| Crystal | Space group | Case | Functional | Remark | Result |
|---|---|---|---|---|---|
| Hg1 Tl1 | No. 221 | structure optimized with r2SCAN | LAK + Boltzmann transport with a constant mean free path | not checked against measurements | transverse Lorentz-force magnetoresistance Δρ/ρ (mean over three axes, B × MFP = 100 T nm) 0.34 %; transverse Lorentz-force magnetoresistance Δρ/ρ (mean over three axes, B × MFP = 1000 T nm) 12 %; longitudinal Lorentz-force magnetoresistance Δρ/ρ0 (three-axis mean, B × mean free path = 100 T nm) 0.11 %; longitudinal Lorentz-force magnetoresistance Δρ/ρ0 (three-axis mean, B × mean free path = 1000 T nm) 3.9 % |
| gaseous Ge2H4 | - | name: digermene | r2SCAN-D4//ωB97X-D3(BJ) | this method's mean absolute error is over its lab check's limit | IP_vert 8.14 eV |
| amorphous In-Zn mixed oxide with a molar In-to-Zn ratio of 1:3 | - | nearest metal to an H on metal at an O vacancy holding two H (charge +2) | r2SCAN ΔSCF | not checked against measurements; a learned potential made the glass | 1σ scatter in ΔEB(Zn 2p) over 4 sites where the atom is Zn 0.29 eV |
| dimerized Si(100) (2×1) with a single Cl chemisorbed on every dimer atom | - | one impact of a neutral 50 eV Ar atom, incident along the normal, on a line that passes 0.51 Å from Cl 1.9 Å above the top and 0.27 Å from Si at the top, slab at 0 K, depths below the host's highest atom, negative above it | r2SCAN molecular dynamics | one trajectory, not a mean | nearest-neighbor distance dNN of the projectile at 37.6 fs 2.45 angstrom; nearest-neighbor distance dNN of the projectile at 62.5 fs 2.51 angstrom; nearest-neighbor distance dNN of the projectile at 142.2 fs 3.07 angstrom; nearest-neighbor distance dNN of the projectile at 208.2 fs 3.54 angstrom; nearest-neighbor distance dNN of the projectile at 250.2 fs 3.93 angstrom |
| α-quartz silica | No. 154 | B(Si)-V(O), charge 0, spin 1/2, about C1 symmetry, nucleus: O with 1 B at 1.37 Å and 1 Si at 1.62 Å, 4.02 Å from the atom with the most spin | r2SCAN on HSE06 geometries | - | nuclear quadrupole coupling constant of ¹⁷O -5.66 MHz; N↑ − N↓ in the atom's Voronoi cell 0.009 electrons |
| gas-phase ion-pair formation e⁻ + InMe(nPr) → In(nPr)⁺ + CH3⁻ + e⁻ | - | - | ωB97M-V//ωB97X-D3(BJ) | not checked against measurements | 0 K thermochemical threshold energy 8.02 eV |
| beta-Si3N4 | P63/m | Ag on Si's site | r²SCAN | - | Bader charge of the Ag atom in charge state +1 1.00 e; Bader charge of the Ag atom in charge state -2 0.74 e; Bader charge of the Ag atom in charge state -3 0.48 e |
| gas-phase reaction LaI3 → LaI2 + I | - | - | PBE0-D3(BJ) | not checked against measurements | bond dissociation enthalpy at 298 K 372.8 kJ mol⁻¹; entropy change of the reaction at 298 K and 1 bar 130 J/(mol K) |
| 5-layer stack of GaS in AbbA CaaC AbbA CaaC AbbA stacking | - | stacking listed bottom to top, anions in uppercase | LDA | not checked against measurements | valence-band maximum (VBM) vs. vacuum above the slab -5.760 eV; vacuum-aligned CBM (top-side vacuum reference) -4.203 eV |
| an isolated pair of neutral As and Sr atoms | - | lowest electronic state found, classical scattering by the repulsive part of the potential, As striking Sr at rest, by laboratory energy | scalar-relativistic r2SCAN | not checked against measurements | nuclear stopping power per unit atomic number density at 186 eV 422 eV Å²; nuclear stopping power per unit atomic number density at 557 eV 762 eV Å²; nuclear stopping power per unit atomic number density at 1855 eV 1350 eV Å²; nuclear stopping power per unit atomic number density at 5565 eV 2130 eV Å² |
| the reaction cyclo[C(CCH3)CCHCHCH]* → cyclo[C(CCH2)CCHCHCH]* + H* on Ni/Si-terminated NiSi(111) | - | - | RPBE//rev-vdW-DF2 | - | activation energy from the adsorbed reactant 1.25 eV |
| PtSi | Pnma | (101) surface, outer planes as cut: Si/Si/Si/Pt at depths of 0.0/0.8/1.5/1.6 Å, axes: 5.7 × 3.6 × 6.0 Å | optB88-vdW//rev-vdW-DF2 | not checked against measurements | surface energy per unit area (at mid-range chemical potentials) 1.57 J/m² |
| rutile TiO2 with 1 Si for Ti in 8 formula units | - | (110) film at 0% biaxial strain, space group C2/m, the ideal rutile cell's axes a ≤ b | LDA | the same calculation in r2SCAN+rVV10 missed its lab check; for one orientation of the dopants; r2SCAN+rVV10 missed a lab check of how strain shifts anatase's soft mode; undoped rutile TiO2 comes out much too soft | soft-mode frequency (E ∥ a) 160 cm-1; soft-mode frequency along the b axis 160 cm-1; c-axis soft-mode frequency 124 cm-1; ratio of the soft-mode dielectric strength to the ionic permittivity along a 0.29; proportion of the ionic dielectric response along b arising from the soft phonon 0.29; fractional soft-mode contribution to ε_ion along c 0.40 |
| CH3NH adsorbed on Al-terminated RuAl(100) | - | - | rev-vdW-DF2 | - | sum of net atomic Bader charges over the adsorbate -0.90 e; ΔΦ (after minus before adsorption) at one adsorbate per 1.07 nm² -0.19 eV; upper end of the adsorbate's harmonic vibrational spectrum 3316 cm-1 |
| single Ru adatom on the Ta(110) surface whose outermost layer is one-quarter Sb | - | - | r2SCAN+rVV10 | probably depends on the cell's size; the added element's arrangement is assumed | d_min(adatom–Ta) at the lowest-energy adsorption site 2.43 angstrom; Δz from the clean surface's topmost atom, at the most stable binding site 1.35 angstrom; net atomic charge from Bader analysis at the most stable site -0.87 e; absolute value of the Hirshfeld-projected spin moment on the adatom, most stable site 0.00 μ_B |
| aqueous half-reaction [Cu(S2O3)(H2O)3] + e⁻ ⇌ [Cu(S2O3)(H2O)3]⁻ | - | ligand, in any protonation state: thiosulfate | r2SCAN-D4/SMD//B3LYP-D4 with 12 explicit outer waters | the method's mean absolute error on like measurements is 0.30 V | standard electrode potential vs SHE 0.14 V |